Simulation summary

formula  symmetry  system  functional  result
WO3N2H4  P3221, no. 154  -  HSE06  calculated VBM–CBM gap 4.65 eV
NaFeAs2O7  C2  -  r2SCAN+U  ΔE_f -1.65 eV per atom
MnNiSb4  P2/m  121Sb Mössbauer spectrum  r²SCAN  mean isomer shift δ with respect to InSb -0.87 mm/s
NiPd4  R-3m, no. 166  -  r²SCAN  ρ × λ (worst axis) 16.0 ×10⁻¹⁶ Ω m²; transport spin polarisation 9 %